gallium aluminum nitride (GaAl₇N₈) (Cm), Ag at the Al position, ordered compound, not a random alloy, Wyckoff site 2a, 4 × N at d_avg = 1.90 Å | DD-RSH-CAM | maximum stable charge state 1 e | minimum stable charge state -2 e
one Cr atom on free-standing pristine monolayer 1H-WSe2, at 2% biaxial tension | RPBE on r²SCAN+rVV10 geometries (remark: not checked against measurements; assumes that the spin changes freely) | out-of-plane migration barrier through the layer from the landing site 1.18 eV
the aqueous cleavage of the Ti-O bond of Ti(OH)F2-OTi(OH)3 (a cluster model of TiO2) by HCl, 3 further explicit waters, etchant at 1 mol/L, its parts already together, a path on which the metal first binds the new group | LC-ωPBE-D3(BJ)/SMD//B3LYP-D4 (remark: this method missed its lab check; includes the metal's uptake of water; the metal may hold too few waters; forms with a further bridge, which can be much lower, were left out) | reactant-complex free energy at 25 °C, referenced to the free reactants -36.5 kJ/mol | free energy at 25 °C of the intermediate with the bond unbroken and a new non-aqua ligand on the metal centre, relative to the isolated reactants -19.3 kJ/mol | Gibbs free energy change ΔG on going from the separated reactants to the second TS (Ti–O scission) at 25 °C 6.2 kJ/mol | Gibbs energy ΔG of the post-reactive complex relative to the reactants at infinite separation (25 °C) -21.2 kJ/mol
zinc-blende GaP (F-43m), interstitial H, net spin 1 μB at charge 0 and 0 μB at charge -1, in a metastable form at charge 0 | DFT (r2SCAN) (remark: one charge is never the lowest (negative U); the carrier changes its orbital on the way; such barriers missed their lab check, and real ones can be far lower) | Marcus barrier height for hole trapping at the defect with charge -1 0.00 eV
amorphous In-Ga oxide (In:Ga = 3:1), O atom (bonded to 4 In at 2.15 to 2.21 Å), defect-free, quenched sample 5 | DFT (r2SCAN) (remark: such values missed their lab check; a learned potential made the glass) | ¹⁷O QCC (C_Q) -1.70 MHz | η (EFG) 0.66
ligand redistribution TaH₂I₃(g) + SiH₄(g) → TaH₃I₂(g) + SiH₃I(g) | transition-state theory with Eckart tunneling on PW6B95-D3(BJ)//ωB97X-D3(BJ) (remark: not checked against measurements) | log₁₀ of the rate coefficient in cm³ molecule⁻¹ s⁻¹ at 100 °C in the high-pressure limit -23.9 | log₁₀ of the rate coefficient in cm³ molecule⁻¹ s⁻¹ at 200 °C in the high-pressure limit -21.8 | log₁₀ of the rate coefficient in cm³ molecule⁻¹ s⁻¹ at 300 °C in the high-pressure limit -20.3 | log₁₀ of the rate coefficient in cm³ molecule⁻¹ s⁻¹ at 400 °C in the high-pressure limit -19.3
HI dissociation (HI* → H* + I*) on NbSi₂(101̄2), Si terminated, at an I precoverage of 5.2 per nm², slab area 1.53 × 10⁻¹⁴ cm² per cell | RPBE//rev-vdW-DF2 (remark: the surface itself rearranges; any barrier to entering the layer is left out; the saddle is mainly another motion than the bond's breaking) | E_TS relative to the gas-phase reactant 0.25 eV
Ru_5/SiO₂(101) (α-cristobalite, 2.4 OSiMe3 nm⁻², 2.4 OH nm⁻²), most stable cluster geometry obtained, surface reaction not included | rev-vdW-DF2 (remark: the same calculation in r2SCAN+rVV10 missed its lab check; may include a change of the surface itself; an atom lies within the surface; rests on an intact structure that is metastable against reacting with the surface) | energy released per atom when isolated adatoms aggregate into the cluster (positive if exothermic) 2.87 eV | energy to remove one atom from the cluster as an isolated adatom 4.09 eV | energy per atom relative to the bulk metal 3.22 eV | cohesive energy per atom of the adsorbed cluster, including its bonding to the surface, vs. free atoms (positive = bound) 3.94 eV | splitting energy into 3-atom + 2-atom adsorbed clusters 5.48 eV
zincblende gallium arsenide (F4̄3m), W at the Ga position, ground-state configuration in each charge state | DD-r²SCAN (remark: the spin is unsure) | V_rel (q = 0) 3.5 Å³ | lower bound over defect orientations of the formation energy change per unit tensile biaxial strain in the (001) plane, defect charge 0 -26 meV/% | maximum dE_f/dε over defect orientations for biaxial tensile strain in the (001) plane, charge state 0 -3 meV/% | rate of change of the formation energy with uniaxial-stress tensile strain along [110], q = 0, lowest value over orientations -13 meV/% | dE_f/dε for uniaxial stress ∥ [110] (ε > 0 in tension, q = 0, max. over orientations) -1 meV/%
H-passivated Si(111) surface with one H per top-layer Si, ordered monolayer of the alkene C13H27N (Si-H* + R-CH=CH2 → Si-CH2CH2R*, R = 11-aminoundecyl) | optB88-vdW on rev-vdW-DF2 geometries (remark: this kind of calculation missed its lab check) | most stable coverage by energy per molecule (among 3.13, 3.91 and 5.21) 3.91 molecules/nm²
amorphous Ga-Zn mixed oxide with a molar Ga-to-Zn ratio of 2:1, O atom (bonded to 2 Ga and 2 Zn at 1.88 to 2.13 Å) (the higher in coupling of 2 such), undefected host, quenched structure no. 3 | HSE06 on r²SCAN geometries (remark: such values missed their lab check; a learned potential made the glass) | ¹⁷O QCC (C_Q) 3.02 MHz
o-ZrO₂ (Pca2_1) anion-doped with S on 1.56% of the anion sublattice, shift-across path via Pbcm (O crosses the cation planes), homogeneous reversal, Zr₃₂O₆₃S cell, zero stress | r²SCAN+rVV10 (remark: this method missed its lab check; real films switch at far lower fields) | forward intrinsic coercive field (maximum-slope estimate from the switching path) 12.4 MV/cm | E_c (intrinsic, max. path slope, backward) 12.4 MV/cm
carbon (C) (Fd3̄m), 90° Shockley partial dislocation with an Li interstitial, Burgers vector 1/6⟨112⟩, line along ⟨110⟩, glide plane (111), core structure: glide set, with the double-period reconstruction, one defect per 10.1 Å of line | DFT (r2SCAN) | nearest-neighbor distance of Li in bulk, q = +1 1.63 angstrom | Löwdin partial charge of Li in the bulk for the +1 charge state 0.83 e
Al(CH3)2Cl adsorbed on Al-terminated D023-ZrAl3(110) | RPBE//rev-vdW-DF2 (remark: the same calculation in rev-vdW-DF2 missed its lab check on binding energies; some starts fell apart, so it may be short-lived) | adsorption free energy in the harmonic approximation at 200 °C and 10 Pa 0.77 eV | adsorption free energy in the harmonic approximation at 300 °C and 10 Pa 1.05 eV | adsorption free energy in the harmonic approximation at 400 °C and 10 Pa 1.32 eV
excess chlorine atom in a-W₄N, in one cell, at the most stable site, with nearby atoms W 2.41, W 2.44, W 2.46, W 2.54, N 2.76, W 2.91, W 2.94 Å away, without zero-point energy | RPBE on rescaled r²SCAN geometries (remark: not checked against measurements; a most stable site has a host atom moved to another place, and a lower one may have been missed; a learned potential made the glass) | absorption energy per atom at the most stable site relative to Cl₂ gas 1.41 eV
bare (0001) face of beta-Si₃N₄, I atom (bonded to Si, and to Si of the surface; one of 2 alike) of intact adsorbed SiH2I2, adsorbate coverage of 0.67 per nm² | PBEsol ΔSCF on r²SCAN+rVV10 geometries (remark: its lab check passed, but had no case like this; the surface is metastable, as it has a lower form; at best metastable, as a reacted form is lower) | E_B(I 3d5/2) (adsorbate-free surface E_vac = 0, calibrated to one experimental line) 626.95 eV